Computed values

r²SCAN+rVV10 gives a self-trapped electron in α-Bi2O2(SeO3) (Aem2) a polaron self-trapping energy of 0.44 eV, an energy level below the conduction band minimum of 2.59 eV, an energy cost of the lattice distortion of 2.15 eV and a hopping barrier of 0.44 eV.

DFT (r2SCAN) predicts that an electron trapped by its own lattice distortion in monoclinic AgAuO2 (P21/c, #14) (remark: no self-trapped carrier was found) has a polaron self-trapping energy of 0.00 eV.

DFT (r2SCAN) predicts that a self-trapped hole in delafossite AgInO2 (R-3m) (remark: no self-trapped carrier was found) has a polaron self-trapping energy of 0.00 eV.

DFT (r2SCAN) predicts that a small hole polaron in monoclinic As3PSi2Zn2 (C2, #5) (remark: no self-trapped carrier was found) has a polaron self-trapping energy of 0.00 eV.

DFT (r2SCAN) gives a small hole polaron in orthorhombic CuKS3Zr (Cmcm, #63) (remark: no self-trapped carrier was found) a polaron self-trapping energy of 0.00 eV.

r²SCAN+rVV10 predicts that an electron trapped by its own lattice distortion in monoclinic CdPSbSn (Cc, #9) (remark: no self-trapped carrier was found) has a polaron self-trapping energy of 0.00 eV.

DFT (r2SCAN) predicts that an electron trapped by its own lattice distortion in tetragonal Ba4Hf3O10 (I4/mmm, #139) (remark: no self-trapped carrier was found) has a polaron self-trapping energy of 0.00 eV.

DFT (r2SCAN) predicts that a small hole polaron in tetragonal barium zirconate (BaZrO3) (I4/mcm, #140) has a polaron self-trapping energy of 0.36 eV, an Et − Ev of 1.34 eV and an energy cost of the lattice distortion of 0.98 eV.

DFT (r2SCAN) gives a small hole polaron in monoclinic Bi14Mo5O36 (C2, #5) a polaron self-trapping energy of 0.51 eV, an Et − Ev of 1.19 eV and an energy cost of the lattice distortion of 0.68 eV.

DFT (r2SCAN) predicts that a small hole polaron in orthorhombic S3TaTl (Pnma, #62) (remark: no self-trapped carrier was found) has a polaron self-trapping energy of 0.00 eV.

r²SCAN+rVV10 predicts that an electron trapped by its own lattice distortion in orthorhombic strontium indium sulfide (SrIn2S4) (Fddd, #70) (remark: no self-trapped carrier was found) has a polaron self-trapping energy of 0.00 eV.

r²SCAN+rVV10 predicts that a small hole polaron in monoclinic Na3Se4Si (P21/c, #14) has a polaron self-trapping energy of 0.31 eV, an Et − Ev of 1.13 eV and an energy cost of the lattice distortion of 0.82 eV.